Relaxed structures from a DFT study of an In vacancy near the interface of Al2O3 on cation-terminated In0.5Ga0.5As(001)

They can include metastable forms and reference structures, such as a clean host or a free molecule. Learned potentials proposed many of the starting structures, and made any amorphous part.

A periodic cell (Al58As48Ga28H2In27O98, charge +1), relaxed in r2SCAN:
261
Lattice="11.849 0 0 0 11.7451 0 0.4268 0.5867 31.418" pbc="T T T"
Ga 9.124 3.21 0.031
In 6.565 5.706 0
In 0.481 0.174 0.066
O 7.839 10.651 0.179
Ga 2.685 3.313 0.292
In 11.471 6.879 0.312
In 6.023 0.083 0.435
Ga 2.902 9.236 0.899
Ga 8.981 9.39 0.913
As 7.56 1.883 1.479
As 10.34 4.849 1.52
As 4.368 4.866 1.5
As 7.566 7.521 1.769
As 1.648 1.704 1.912
As 10.53 10.966 1.975
As 1.487 7.721 2.075
As 4.386 10.677 2.096
In 5.967 3.371 2.961
Ga 8.811 0.509 3.15
In 11.873 3.381 3.067
Ga 3.084 6.158 3.209
Ga 9.033 6.152 3.17
In 6.026 9.007 3.31
Ga 3.036 0.462 3.505
In 11.892 9.49 3.644
As 9.684 2.477 4.441
As 7.897 4.407 4.54
As 1.733 4.623 4.64
As 7.686 10.556 4.628
As 4.631 1.873 4.662
As 10.355 7.635 4.716
As 4.383 7.601 4.758
As 1.744 10.979 5.258
In 6.091 0.241 6.113
Ga 3.063 3.072 6.096
In 0.175 6.153 6.096
In 5.992 6.063 6.242
Ga 9.064 9.137 6.217
Ga 3.106 9.127 6.333
Ga 9 3.142 6.638
As 1.69 1.272 7.205
As 10.508 10.736 7.375
As 4.386 4.535 7.62
As 7.7 7.517 7.576
As 10.489 4.69 7.707
As 1.693 7.603 7.667
As 4.612 10.479 7.688
As 7.576 1.598 7.802
In 11.956 2.896 8.967
In 11.831 9.148 8.977
Ga 3.087 11.896 8.998
Ga 3.049 6.07 9.06
Ga 9.043 6.113 9.146
In 6.094 8.908 9.142
Ga 9.073 11.785 9.068
In 5.991 3.15 9.184
As 1.688 4.503 10.421
As 4.376 1.635 10.541
As 1.683 10.474 10.487
As 10.358 1.573 10.555
As 7.653 4.641 10.558
As 4.433 7.465 10.563
As 10.404 7.578 10.557
As 7.665 10.409 10.583
Ga 3.01 8.97 11.93
Ga 3.041 3.139 11.979
Ga 9.029 3.154 11.99
In 11.97 6.017 11.986
In 6.06 11.944 11.987
In 6.071 6.074 12.099
Ga 9.007 8.959 12.061
In 11.995 11.91 12.064
As 4.401 10.428 13.335
As 7.645 1.731 13.443
As 1.671 1.759 13.481
As 4.425 4.571 13.468
As 10.387 4.577 13.514
As 1.68 7.539 13.483
As 10.357 10.419 13.497
As 7.675 7.526 13.588
Ga 3.098 11.958 14.735
Ga 3.074 6.061 14.912
In 6.002 9.091 14.897
Ga 9.016 11.975 14.868
In 5.995 3.12 14.993
In 11.844 8.907 15.048
In 11.948 3.165 15.103
Ga 9.044 6.007 15.058
As 1.627 10.649 16.186
As 4.506 1.421 16.331
As 7.472 10.735 16.288
As 4.508 7.511 16.368
As 10.377 1.531 16.479
As 7.66 4.493 16.509
As 1.781 4.675 16.475
As 10.396 7.388 16.676
Ga 2.924 9.021 17.407
Ga 8.776 9.087 17.482
Ga 3.084 2.881 17.624
In 6.444 6.41 17.785
In 0.45 0.452 18.008
Ga 8.893 2.778 17.99
O 1.537 7.989 18.145
In 6.096 0.372 18.289
In 0.523 6.168 18.303
O 7.391 8.143 18.373
O 1.628 2.106 18.579
O 7.858 1.476 18.922
O 4.345 3.329 18.933
H 9.676 3.665 18.993
O 2.836 10.01 19.074
O 8.766 10.153 19.098
O 3.375 6.025 19.502
O 4.348 0.701 19.6
Al 1.368 8.977 19.579
Al 7.242 9.287 19.74
O 5.749 10.251 19.653
O 0.746 4.618 19.759
Al 4.584 4.839 19.777
O 6.08 5.829 19.779
O 11.52 9.34 19.821
O 11.675 11.767 19.939
Al 1.172 2.947 20.067
Al 10.206 10.642 20.114
Al 4.056 10.786 20.139
O 11.82 6.964 20.463
Al 4.397 2.248 20.577
Al 8.034 1.482 20.746
O 11.488 2.504 20.824
O 6.297 2.215 20.892
O 2.287 8.327 20.945
Al 3.121 6.82 20.989
O 9.596 0.493 21.105
O 2.621 2.935 21.086
Al 0.49 5.516 21.243
O 7.221 8.213 21.183
Al 6.22 6.72 21.348
Al 11.031 8.345 21.33
O 4.773 4.034 21.368
O 9.614 9.54 21.396
O 8.593 3.106 21.491
Al 11.45 0.842 21.616
O 3.212 10.63 21.79
Al 10.321 3.295 21.944
Al 6.735 3.702 21.9
O 7.37 11.945 21.93
O 2.151 5.669 21.988
O 4.575 6.944 21.977
O 4.329 1.208 22.176
O 10.99 4.919 22.229
O 6.956 5.452 22.349
O 1.269 0.935 22.387
Al 3.097 4.088 22.437
O 9.923 7.4 22.471
Al 8.52 8.564 22.489
O 0.359 9.062 22.519
Al 2.177 9.26 22.462
Al 6.009 1.106 22.618
Al 9.004 11.514 22.811
Al 2.894 12.116 22.821
O 10.886 11.455 23.018
O 11.029 2.349 23.267
O 6.55 2.717 23.355
Al 10.313 6.036 23.484
O 1.63 3.762 23.614
O 2.9 8.115 23.633
O 4.182 4.77 23.696
O 8.578 9.978 23.662
Al 1.056 2.076 23.788
Al 3.823 6.575 23.796
O 7.621 7.705 23.83
Al 11.827 10.239 23.811
O 8.863 1.182 23.968
Al 7.307 6.001 24.032
O 1.813 10.35 24.061
O 8.977 5.191 24.235
O 6.192 0.489 24.387
O 2.82 1.302 24.36
O 11.77 6.372 24.459
Al 7.356 1.806 24.607
Al 1.208 5.119 24.739
O 5.287 6.825 24.743
Al 10.333 1.716 24.916
Al 2.42 8.999 25.095
Al 8.19 8.962 25.093
O 12.11 1.478 25.241
O 11.04 9.584 25.241
Al 5.052 4.699 25.252
O 6.818 4.817 25.253
O 2.652 5.958 25.261
O 6.367 9.569 25.389
O 9.485 7.595 25.565
Al 8.555 4.176 25.717
Al 11.417 7.791 25.711
O 10.256 3.394 25.808
Al 3.715 1.493 25.881
Al 5.407 8.183 25.887
Al 6.1 11.251 25.859
O 4.638 3.066 25.979
O 7.848 2.553 26.075
O 1.259 8.341 26.219
O 3.741 8.779 26.225
O 9.769 0.538 26.305
O 1.054 4.331 26.331
O 4.594 11.833 26.549
O 8.596 9.734 26.694
Al 10.298 10.54 26.693
Al 0.763 1.088 26.847
O 4.539 5.394 26.927
Al 2.628 5.137 27.041
O 2.419 1.522 27.13
Al 11.434 3.715 27.116
O 11.147 6.618 27.09
Al 9.381 6.701 27.077
O 6.569 7.512 27.098
O 12.12 11.214 27.072
O 6.967 12.077 27.218
O 8.727 5.091 27.257
Al 8.47 1.318 27.385
Al 2.606 8.127 27.604
Al 4.868 3.692 27.749
O 11.584 2.116 27.893
O 1.923 6.488 28.004
Al 7.618 8.889 28.037
Al 5.594 6.374 28.141
O 3.117 3.84 28.243
O 10.812 9.516 28.22
Al 5.418 12.113 28.345
O 4.159 7.597 28.439
O 6.029 9.758 28.442
O 4.931 2.113 28.48
O 8.809 2.719 28.548
O 6.269 4.655 28.498
Al 12.113 6.274 28.494
O 8.867 7.518 28.49
Al 12.217 10.457 28.627
Al 8.014 4.27 28.712
O 11.764 4.554 28.72
O 1.956 9.552 28.713
Al 3.103 1.973 28.762
O 9.237 12.11 28.866
Al 10.584 1.449 29.239
O 3.716 11.922 29.16
Al 5.182 8.612 29.448
Al 9.98 8.557 29.472
O 8.413 9.555 29.535
O 11.46 7.293 29.721
O 11.76 11.81 29.743
O 6.191 7.171 29.755
Al 3.018 10.502 29.784
Al 8.079 11.213 29.824
O 6.5 12.035 29.838
O 1.752 2.154 29.942
Al 0.685 3.579 30.021
O 8.346 4.836 30.411
O 10.926 2.72 30.575
O 4.17 9.412 30.632
H 4.182 3.177 30.825
O 1.549 4.657 31.09
O 10.468 8.985 31.187
O 2.128 10.82 31.272

A periodic cell (Al58As48Ga28H2In27O98, charge +1), relaxed in r2SCAN:
261
Lattice="11.849 0 0 0 11.7451 0 0.4268 0.5867 31.418" pbc="T T T"
In 0.493 0.157 0.013
In 6.544 5.66 0.019
Ga 9.099 3.161 0.097
O 7.924 10.647 0.127
Ga 2.632 3.463 0.24
In 11.433 6.553 0.272
In 6.172 0.103 0.453
Ga 2.894 9.201 0.852
Ga 8.966 9.295 0.856
As 4.358 4.859 1.553
As 7.649 1.862 1.67
As 10.244 4.708 1.696
As 1.588 1.791 1.799
As 7.487 7.529 1.777
As 1.554 7.498 1.863
As 10.542 10.903 1.882
As 4.445 10.63 2.005
Ga 3.301 0.739 3.03
In 5.949 3.373 3.053
Ga 8.845 6.092 3.222
In 11.694 9.026 3.151
Ga 9.042 0.502 3.31
In 11.762 3.182 3.291
Ga 3.12 6.17 3.302
In 5.955 8.956 3.413
As 1.699 4.606 4.634
As 7.699 10.533 4.613
As 4.56 1.816 4.733
As 7.447 4.747 4.712
As 10.314 7.511 4.721
As 10.377 1.711 4.921
As 4.104 7.827 4.874
Ga 3.003 3.123 6.13
Ga 8.905 3.237 6.062
Ga 9.063 9.107 6.126
As 0.805 11.225 6.11
In 6.102 0.18 6.153
In 0.148 6.073 6.167
In 5.849 6.264 6.173
Ga 2.665 9.363 6.584
As 1.674 1.409 7.499
As 10.642 10.535 7.506
As 7.65 1.722 7.601
As 4.398 4.581 7.616
As 10.318 4.626 7.573
As 7.656 7.617 7.591
As 4.499 10.534 7.703
As 1.658 7.486 7.77
Ga 9.113 0.294 9.002
In 11.896 3.038 8.955
Ga 3.132 0.225 9.146
In 6.045 3.154 9.096
Ga 3.091 6.015 9.133
Ga 9.002 6.104 9.058
In 6.069 9.003 9.142
In 11.91 8.973 9.197
As 1.655 4.536 10.477
As 7.64 4.659 10.537
As 7.737 10.517 10.479
As 4.45 1.717 10.585
As 10.395 1.67 10.587
As 4.451 7.507 10.57
As 10.319 7.503 10.615
As 1.705 10.495 10.555
In 6.133 0.25 11.981
Ga 3.043 3.175 12.001
Ga 9.014 3.202 12
In 11.976 6.031 12.045
Ga 3.041 8.987 11.975
Ga 8.98 9.01 12.034
In 6.077 6.097 12.088
In 11.988 11.937 12.088
As 4.456 10.466 13.322
As 1.683 1.777 13.492
As 7.663 1.776 13.474
As 4.425 4.613 13.476
As 10.385 4.591 13.547
As 1.685 7.574 13.512
As 10.34 10.444 13.495
As 7.669 7.562 13.577
Ga 3.124 11.975 14.728
Ga 3.078 6.087 14.927
In 6.009 9.11 14.907
Ga 9.022 12.004 14.885
In 5.989 3.154 14.999
In 11.955 3.174 15.12
Ga 9.046 6.04 15.056
In 11.84 8.941 15.051
As 1.641 10.669 16.178
As 4.518 1.44 16.329
As 7.481 10.751 16.297
As 4.513 7.534 16.378
As 10.39 1.54 16.499
As 7.665 4.518 16.508
As 1.79 4.688 16.48
As 10.4 7.412 16.676
Ga 2.922 9.035 17.406
Ga 8.782 9.102 17.489
Ga 3.092 2.891 17.62
In 6.447 6.425 17.785
In 0.466 0.453 18.015
Ga 8.899 2.797 17.994
O 1.539 7.996 18.142
In 6.104 0.381 18.285
In 0.522 6.176 18.299
O 7.398 8.154 18.376
O 1.64 2.111 18.574
O 7.868 1.486 18.92
O 4.358 3.329 18.929
H 9.671 3.692 18.998
O 2.83 10.021 19.074
O 8.77 10.161 19.109
O 3.388 6.024 19.498
O 4.354 0.702 19.593
Al 1.37 8.98 19.579
Al 7.244 9.294 19.744
O 5.749 10.25 19.654
O 0.756 4.622 19.755
Al 4.598 4.839 19.772
O 6.092 5.83 19.779
O 11.519 9.338 19.819
O 11.688 11.764 19.946
Al 1.18 2.951 20.06
Al 10.214 10.646 20.117
Al 4.06 10.787 20.134
O 11.827 6.965 20.463
Al 4.404 2.248 20.569
Al 8.043 1.479 20.743
O 11.495 2.504 20.808
O 6.304 2.208 20.891
O 2.295 8.325 20.939
Al 3.131 6.819 20.984
O 9.607 0.496 21.106
O 2.63 2.933 21.077
Al 0.498 5.516 21.239
O 7.228 8.215 21.184
Al 6.232 6.719 21.346
Al 11.035 8.346 21.328
O 4.784 4.031 21.362
O 9.623 9.552 21.407
O 8.599 3.104 21.488
Al 11.457 0.85 21.623
O 3.223 10.624 21.788
Al 10.328 3.291 21.929
Al 6.741 3.698 21.897
O 7.376 11.933 21.919
O 2.161 5.667 21.984
O 4.585 6.937 21.973
O 4.336 1.206 22.169
O 10.997 4.913 22.221
O 6.963 5.447 22.348
O 1.281 0.928 22.38
Al 3.107 4.083 22.426
O 9.925 7.397 22.461
Al 8.525 8.564 22.489
O 0.367 9.059 22.514
Al 2.186 9.255 22.458
Al 6.016 1.098 22.607
Al 9.01 11.502 22.803
Al 2.905 12.11 22.813
O 10.892 11.453 23.028
O 11.043 2.327 23.24
O 6.551 2.71 23.352
Al 10.316 6.032 23.473
O 1.64 3.753 23.6
O 2.914 8.107 23.625
O 4.193 4.758 23.688
O 8.581 9.974 23.667
Al 1.074 2.067 23.782
Al 3.84 6.567 23.785
O 7.628 7.7 23.826
Al 11.836 10.232 23.81
O 8.862 1.18 23.947
Al 7.312 5.997 24.031
O 1.822 10.34 24.059
O 8.985 5.187 24.231
O 6.195 0.476 24.382
O 2.829 1.292 24.354
O 11.783 6.369 24.433
Al 7.357 1.794 24.6
Al 1.217 5.115 24.717
O 5.307 6.813 24.732
Al 10.343 1.686 24.885
Al 2.433 8.988 25.087
Al 8.2 8.951 25.094
O 12.12 1.465 25.229
Al 5.07 4.672 25.236
O 6.833 4.799 25.245
O 2.664 5.948 25.246
O 11.047 9.566 25.235
O 6.378 9.558 25.395
O 9.49 7.58 25.554
Al 8.564 4.154 25.702
Al 11.428 7.78 25.692
O 10.26 3.365 25.773
Al 3.719 1.477 25.876
Al 5.422 8.166 25.884
Al 6.099 11.239 25.857
O 4.655 3.042 25.968
O 7.851 2.533 26.075
O 1.272 8.325 26.207
O 3.756 8.766 26.214
O 9.774 0.509 26.269
O 1.061 4.319 26.304
O 4.598 11.824 26.554
O 8.612 9.711 26.7
Al 10.307 10.517 26.695
Al 0.763 1.064 26.837
O 4.562 5.376 26.908
Al 2.646 5.123 27.009
O 2.418 1.507 27.123
Al 11.441 3.683 27.074
O 11.161 6.593 27.05
Al 9.396 6.668 27.056
O 6.59 7.489 27.089
O 12.116 11.19 27.062
O 6.967 12.062 27.217
O 8.756 5.05 27.253
Al 8.483 1.283 27.355
Al 2.622 8.11 27.59
Al 4.886 3.68 27.732
O 11.579 2.093 27.871
O 1.943 6.466 27.98
Al 7.647 8.848 28.039
Al 5.619 6.345 28.128
O 3.128 3.83 28.207
O 10.833 9.473 28.231
Al 12.131 6.231 28.441
O 4.181 7.577 28.418
Al 5.431 12.127 28.356
O 4.937 2.116 28.49
O 8.854 2.672 28.547
O 6.3 4.625 28.475
O 8.883 7.474 28.476
O 6.076 9.725 28.461
Al 12.224 10.438 28.62
Al 3.1 1.984 28.748
Al 8.045 4.23 28.714
O 11.749 4.522 28.673
O 1.973 9.543 28.687
O 9.248 12.056 28.81
Al 10.542 1.459 29.209
O 3.723 11.928 29.157
Al 5.204 8.578 29.44
Al 10.005 8.487 29.474
O 8.447 9.507 29.543
O 11.46 7.208 29.684
O 11.755 11.807 29.714
O 6.194 7.124 29.756
Al 3.038 10.489 29.752
Al 8.089 11.17 29.78
O 6.53 12.036 29.844
O 1.747 2.189 29.926
Al 0.636 3.577 30.003
O 8.34 4.771 30.434
O 10.904 2.707 30.575
O 4.181 9.394 30.598
H 4.117 3.39 30.723
O 1.445 4.748 31.041
O 10.444 8.794 31.221
O 2.137 10.804 31.238

A periodic cell (Al58As48Ga28H2In27O98, charge +1), relaxed in r2SCAN:
261
Lattice="11.849 0 0 0 11.7451 0 0.4268 0.5867 31.418" pbc="T T T"
In 6.559 5.655 0.013
In 0.501 0.145 0.067
Ga 9.133 3.165 0.099
O 7.889 10.616 0.174
Ga 2.683 3.334 0.257
In 11.446 6.695 0.343
In 6.138 0.089 0.487
Ga 2.912 9.205 0.891
Ga 8.989 9.306 0.9
As 4.381 4.813 1.517
As 7.683 1.848 1.664
As 10.307 4.721 1.7
As 7.555 7.48 1.771
As 1.707 1.693 1.86
As 10.564 10.846 1.916
As 1.502 7.64 2.024
As 4.411 10.664 2.065
In 5.982 3.353 3.032
In 11.877 3.145 3.213
Ga 3.083 6.125 3.209
Ga 9.035 0.413 3.28
Ga 8.953 6.12 3.259
In 6.01 8.979 3.294
Ga 3.051 0.444 3.47
In 0.068 9.389 3.576
As 1.716 4.608 4.63
As 7.665 10.524 4.621
As 4.592 1.863 4.685
As 7.575 4.663 4.682
As 4.315 7.645 4.74
As 10.328 7.634 4.724
As 10.363 1.719 4.865
As 1.69 10.969 5.183
In 6.094 0.248 6.116
Ga 3.056 3.125 6.123
In 0.143 6.13 6.091
Ga 8.938 3.196 6.189
In 5.962 6.135 6.168
Ga 9.008 9.132 6.212
Ga 3.057 9.168 6.283
As 1.649 1.35 7.216
As 10.456 10.763 7.345
As 4.36 4.639 7.609
As 10.361 4.667 7.566
As 1.661 7.63 7.622
As 7.614 7.586 7.598
As 7.601 1.731 7.657
As 4.548 10.523 7.662
In 11.893 2.976 8.877
Ga 3.059 0.225 8.987
In 11.859 9.177 8.966
Ga 9.023 11.904 8.993
In 5.989 3.204 9.095
Ga 3.006 6.104 9.066
Ga 9.005 6.132 9.061
In 6.052 8.989 9.152
As 1.616 4.557 10.398
As 10.333 1.649 10.51
As 4.368 1.719 10.502
As 7.624 4.686 10.52
As 10.354 7.624 10.493
As 1.66 10.541 10.477
As 7.638 10.508 10.545
As 4.387 7.526 10.55
Ga 3.002 3.195 11.945
Ga 2.981 9.015 11.936
In 11.95 0.23 12.036
In 6.035 0.273 11.966
Ga 9.003 3.206 11.96
In 11.936 6.081 11.961
Ga 8.98 9.02 12.012
In 6.048 6.119 12.065
As 4.374 10.492 13.314
As 7.622 1.792 13.43
As 4.39 4.626 13.439
As 1.641 1.81 13.456
As 10.353 4.64 13.491
As 1.642 7.589 13.476
As 7.648 7.583 13.548
As 10.325 10.471 13.47
Ga 3.068 12.009 14.726
Ga 8.986 0.28 14.857
Ga 3.047 6.103 14.905
In 5.982 9.142 14.871
In 5.968 3.176 14.975
Ga 9.017 6.06 15.045
In 11.81 8.96 15.036
In 11.926 3.222 15.082
As 1.605 10.688 16.178
As 4.497 1.459 16.312
As 4.493 7.557 16.345
As 7.455 10.768 16.282
As 10.361 1.58 16.46
As 7.635 4.537 16.496
As 1.767 4.705 16.471
As 10.382 7.427 16.664
Ga 2.906 9.055 17.396
Ga 8.759 9.115 17.48
Ga 3.078 2.903 17.623
In 6.416 6.445 17.783
In 0.427 0.485 18.001
Ga 8.877 2.808 17.988
O 1.53 8.012 18.14
In 6.093 0.392 18.29
In 0.522 6.189 18.318
O 7.379 8.168 18.371
O 1.625 2.123 18.572
O 7.863 1.489 18.919
O 4.346 3.336 18.928
H 9.648 3.709 18.988
O 2.838 10.025 19.071
O 8.766 10.167 19.099
O 3.379 6.029 19.5
O 4.348 0.709 19.59
Al 1.377 8.995 19.582
O 5.754 10.264 19.66
O 0.751 4.621 19.76
Al 4.59 4.842 19.777
O 6.081 5.838 19.775
Al 7.244 9.299 19.752
O 11.529 9.346 19.834
O 11.673 11.776 19.93
Al 1.176 2.951 20.07
Al 10.21 10.645 20.119
Al 4.061 10.794 20.14
O 11.815 6.959 20.458
Al 4.403 2.25 20.578
Al 8.04 1.479 20.749
O 11.491 2.505 20.823
O 6.303 2.211 20.89
O 2.291 8.325 20.94
Al 3.125 6.818 20.991
O 9.601 0.489 21.11
O 2.628 2.932 21.083
Al 0.49 5.514 21.247
O 7.224 8.213 21.187
Al 11.035 8.343 21.333
O 4.78 4.031 21.365
Al 6.227 6.717 21.351
O 9.612 9.533 21.392
O 8.6 3.1 21.496
Al 11.455 0.846 21.626
O 3.218 10.623 21.788
Al 6.741 3.694 21.905
O 7.374 11.936 21.928
Al 10.327 3.29 21.951
O 2.154 5.664 21.986
O 4.581 6.935 21.977
O 4.337 1.197 22.171
O 10.996 4.914 22.236
O 6.962 5.445 22.35
O 1.279 0.928 22.386
Al 3.101 4.083 22.438
O 9.932 7.395 22.474
Al 8.527 8.556 22.494
O 0.367 9.051 22.523
Al 2.184 9.251 22.465
Al 6.015 1.092 22.623
Al 9.01 11.504 22.815
Al 2.901 12.105 22.824
O 10.894 11.441 23.017
O 11.041 2.327 23.261
O 6.554 2.703 23.357
Al 10.319 6.034 23.495
O 1.639 3.751 23.612
O 2.912 8.104 23.632
O 4.193 4.758 23.694
O 8.589 9.967 23.667
Al 1.07 2.063 23.795
Al 3.837 6.565 23.802
O 7.635 7.693 23.834
Al 11.835 10.227 23.817
O 8.869 1.173 23.964
Al 7.314 5.989 24.038
O 1.825 10.339 24.061
O 8.986 5.177 24.238
O 6.202 0.473 24.391
O 2.831 1.29 24.362
O 11.785 6.361 24.458
Al 7.362 1.793 24.611
Al 1.219 5.108 24.74
O 5.307 6.813 24.741
Al 10.343 1.692 24.916
Al 8.208 8.946 25.102
Al 2.436 8.988 25.097
O 12.122 1.453 25.241
O 11.052 9.566 25.247
Al 5.066 4.673 25.25
O 6.831 4.796 25.252
O 2.667 5.943 25.26
O 6.387 9.555 25.399
O 9.502 7.57 25.565
Al 8.568 4.154 25.721
Al 11.436 7.776 25.717
O 10.269 3.37 25.799
Al 3.725 1.472 25.889
Al 5.427 8.166 25.894
Al 6.109 11.236 25.868
O 4.654 3.042 25.976
O 7.86 2.531 26.081
O 1.278 8.325 26.218
O 3.76 8.764 26.221
O 9.778 0.51 26.295
O 1.067 4.311 26.325
O 4.603 11.814 26.555
O 8.62 9.707 26.706
Al 10.315 10.515 26.71
Al 0.77 1.06 26.852
O 4.562 5.373 26.923
Al 2.647 5.117 27.037
O 2.426 1.499 27.134
Al 11.449 3.684 27.109
O 11.169 6.599 27.089
Al 9.403 6.671 27.077
O 6.593 7.491 27.098
O 12.123 11.187 27.081
O 6.976 12.057 27.229
O 8.753 5.057 27.266
Al 8.487 1.286 27.384
Al 2.627 8.109 27.605
Al 4.89 3.672 27.748
O 11.586 2.086 27.888
O 1.944 6.467 27.999
Al 5.621 6.348 28.14
Al 7.646 8.857 28.05
O 3.136 3.82 28.229
O 10.84 9.47 28.239
O 4.186 7.578 28.429
Al 5.442 12.105 28.373
O 4.946 2.098 28.484
O 6.298 4.627 28.494
Al 12.136 6.235 28.489
O 8.885 7.479 28.493
O 6.067 9.734 28.466
O 8.84 2.681 28.553
Al 12.233 10.432 28.64
Al 8.044 4.233 28.729
O 11.776 4.518 28.706
O 1.98 9.535 28.705
Al 3.114 1.962 28.766
O 9.254 12.067 28.852
Al 10.579 1.433 29.241
O 3.737 11.907 29.167
Al 10.006 8.496 29.487
Al 5.206 8.582 29.454
O 8.447 9.517 29.546
O 11.469 7.21 29.737
O 11.771 11.792 29.744
O 6.208 7.134 29.758
Al 3.043 10.479 29.781
Al 8.096 11.176 29.823
O 1.758 2.15 29.939
O 6.534 12.036 29.869
Al 0.673 3.558 30.029
O 8.357 4.771 30.447
O 10.924 2.7 30.587
O 4.188 9.382 30.627
H 4.17 3.259 30.738
O 1.52 4.669 31.085
O 10.46 8.848 31.216
O 2.144 10.79 31.261
